Task: estimate the DFT-PBE result for the tetragonal SrFe2As2 (101) surface in I4/mmm (t_film = 7.4 Å) (remark: doubtful: it includes the strain energy of another functional's geometry).
Answer: surface energy 1.25 J/m²

Q: What does PET-MAD-S 1.6 (machine-learned potential) give for ZrMoWN3 in Cmc21?
A: The shear modulus (Hill average) is 149.3 GPa, the Young's modulus (Hill average) is 378.7 GPa, the highest zone-centre vibration of the computed cell is 554.1 cm⁻¹, the energy of mixing from ZrMo2N3 and ZrW2N3 in the Cmc21 structure is 1.556 meV/atom, the Poisson's ratio (Hill average) is 0.268 and the longitudinal speed of sound in a polycrystal is 6.680 km/s.

Task: estimate the DFT-PBEsol result for the (10-10) surface of TiC in P63/mmc (9.3 Å film).
Answer: mean distance to the nearest neighbour 2.036 Å, distance between the film's outermost nuclei 7.140 Å and shortest distance between two atoms 2.019 Å

Task: estimate the DFT (r2SCAN) result for a neutral Sb-on-Ru antisite in TaRuSb in F-43m (24-atom cell).
Answer: mean outward shift of the defect site's first shell of neighbours 0.155 Å and largest shift of a host atom 0.186 Å

Task: estimate the DFT-PBEsol result for V(O)[0] (4-fold site) in orthorhombic ZrO2 in Pca21 (cell size N_atoms = 24).
Answer: mean outward shift of the defect site's first shell of neighbours 0.002 Å and largest shift of a host atom 0.082 Å

Q: What does DFT-PBEsol give for V(Ag)[0] in trigonal Ag2In3 in P-3m1 (30-atom simulation cell, In-rich chemical potentials) (remark: doubtful)?
A: The formation energy is -0.07 eV.

Task: estimate the revPBE result for orthorhombic Ag2LuB6 in Cmmm.
Answer: density of states within about 0.4 eV of the Fermi level 0.275 states/eV per atom

Q: What does DFT (r2SCAN) give for cubic Sc4Al3Ru in Im-3m?
A: The elastic Debye temperature is 490.1 K.